Computed values

r2SCAN+D4 gives Rh2Bi3I2 [R-3m] a ΔEf of -0.09 eV per atom.